First-principles data

## Cu2NiAl3 [P4/mmm, #123]
PBEsol results
lowest optical phonon frequency at Γ (imaginary shown as negative): 127.0 cm^-1
optical reflectivity at a wavelength of 589 nm: 66.31 %
k at 589 nm: 4.288
k at 193 nm: 2.191

## Mn2CoMg [F-43m, #216]
SevenNet-0 (machine-learned potential) results
remark: not the ground state
lowest optical phonon frequency at Γ (imaginary shown as negative): 141.6 cm^-1

## ordered Ta0.5Nb0.5Ru2 [P-3m1, #164]
PET-OMat-S (machine-learned potential) results
lowest optical phonon frequency at Γ (imaginary shown as negative): -66.86 cm^-1

## Li2HCl [R-3m, #166], +3% biaxial strain in the (0001) plane, other dimensions held
WC results
lowest optical phonon frequency at Γ (imaginary shown as negative): 201.5 cm^-1

## WNi2 [C2/m, #12]
HSE06 results
lowest optical phonon frequency at Γ (imaginary shown as negative): 131.4 cm^-1

## Ta2CrMo [P4/mmm]
MACE-MPA-0 (machine-learned potential) results
lowest optical phonon frequency at Γ (imaginary shown as negative): 126.3 cm^-1

## Mo2Zn2C [P6_3/mmc, #194]
PET-OMAD-S (machine-learned potential) results
lowest optical phonon frequency at Γ (imaginary shown as negative): -49.22 cm^-1

## C6H22Br4N2Sn [P-1, #2], at 3 GPa
r²SCAN+D3(BJ) results
lowest optical phonon frequency at Γ (imaginary shown as negative): 41.28 cm^-1

## Be8HfNb3 [Fmmm, #69]
PET-MAD-S 1.6 (machine-learned potential) results
lowest optical phonon frequency at Γ (imaginary shown as negative): -58.56 cm^-1

## LaLiIn5 [P4/mmm, #123]
SevenNet-0 (machine-learned potential) results
lowest optical phonon frequency at Γ (imaginary shown as negative): 49.55 cm^-1

## CsUO3Br [P2_1/m, #11], +1% uniaxial strain along [010]
r2SCAN results
lowest optical phonon frequency at Γ (imaginary shown as negative): 27.23 cm^-1
mean high-frequency relative permittivity: 3.436
directionally averaged long-wavelength refractive index: 1.854

## MgIrLi2 [I4/mmm]
LDA results
lowest optical phonon frequency at Γ (imaginary shown as negative): 130.5 cm^-1

## Hf3InC [Cmcm]
PET-OMat-S (machine-learned potential) results
lowest optical phonon frequency at Γ (imaginary shown as negative): 63.69 cm^-1

## Pd3RuTe6 [Cm]
MACE-MPA-0 (machine-learned potential) results
lowest optical phonon frequency at Γ (imaginary shown as negative): 17.30 cm^-1

## TiPt5P [P4/mmm]
PET-OMat-S (machine-learned potential) results
lowest optical phonon frequency at Γ (imaginary shown as negative): 72.81 cm^-1

## InBP2 [P-4m2]
MACE-MPA-0 (machine-learned potential) results
lowest optical phonon frequency at Γ (imaginary shown as negative): 99.27 cm^-1

## Ge3Se2S [Amm2, #38]
rev-vdW-DF2 results
lowest optical phonon frequency at Γ (imaginary shown as negative): 61.83 cm^-1

## CsCl-type RuGa, +1.5% biaxial strain in the (001) plane, other dimensions held
r2SCAN results
lowest optical phonon frequency at Γ (imaginary shown as negative): 199.3 cm^-1

## CoNi7 [P-6m2, #187]
EAM (force field) results
lowest optical phonon frequency at Γ (imaginary shown as negative): 136.2 cm^-1

## Zr3IrCoNiAl3 [P-6, #174]
SevenNet-0 (machine-learned potential) results
lowest optical phonon frequency at Γ (imaginary shown as negative): 70.66 cm^-1

## Zr2TiRh3 [Immm]
PET-OMat-S (machine-learned potential) results
lowest optical phonon frequency at Γ (imaginary shown as negative): 83.90 cm^-1

## C10H9NO2 [P2_1, #4]
rVV10 results
lowest optical phonon frequency at Γ (imaginary shown as negative): 35.46 cm^-1

## Ta5WCr4 [P4/mmm, #123]
PBEsol results
lowest optical phonon frequency at Γ (imaginary shown as negative): 37.85 cm^-1

## Ta3CaN [Cmcm, #63]
MACE-MPA-0 (machine-learned potential) results
lowest optical phonon frequency at Γ (imaginary shown as negative): 39.60 cm^-1